| Formula | System | Theory | Result |
|---|---|---|---|
| first intermediate in the aqueous cleavage of the Ge-Ge bond of Ge(OH)F2-GeH3 (a cluster model of germanium) by HF2⁻ | 3 further explicit waters, etchant at 1 mol/L, associative path; at this point: adduct | ωB97M-V/SMD//B3LYP-D4 | Wiberg bond index of the Ge–Ge bond to the leaving group 0.91; IAO charge on the central Ge atom 1.44 e; intrinsic atomic orbital (IAO) charge of the departing germanium 0.26 e |
| first transition state in the aqueous cleavage of the Ge-Ge bond of Ge(OH)2-Ge on an edge of a ten-atom cage cut from germanium and capped with H, as on a (100) face (a cluster model of germanium) by HF2⁻ | 3 further explicit waters, etchant at 1 mol/L, associative path; at this point: Ge-F forms and H transfer | ωB97M-V/SMD//B3LYP-D4 | Wiberg bond index of the Ge–Ge bond to the leaving group 0.93; IAO charge on the central Ge atom 0.93 e; intrinsic atomic orbital (IAO) charge of the departing germanium 0.03 e; Wiberg index of the developing Ge···F bond 0.10 |
| TS2 for aqueous cleavage of the Ge-Ge bond of GeH2(GeH3)-GeH3 (germanium cluster model) by OH⁻ | no further explicit waters, etchant at 1 mol/L, associative path; at this point: Ge-Ge breaks | ωB97M-V/SMD//B3LYP-D4 | Wiberg bond index of the Ge–Ge bond to the leaving group 0.49; IAO charge on the central Ge atom 0.55 e; intrinsic atomic orbital (IAO) charge of the departing germanium -0.14 e |
| second transition state in the aqueous oxidation of the Ge-Ge bond of Ge(OH)2-Ge on an edge of a ten-atom cage cut from germanium and capped with H, as on a (100) face (a cluster model of germanium) by HO2⁻ | 3 further explicit waters, etchant at 1 mol/L, multistep oxidation; at this point: Ge-O forms, Ge-Ge breaks, O-O breaks and H transfer | ωB97M-V/SMD//B3LYP-D4 | Wiberg bond index of the Ge–Ge bond to the leaving group 0.62; IAO charge on the central Ge atom 1.10 e; intrinsic atomic orbital (IAO) charge of the departing germanium 0.02 e |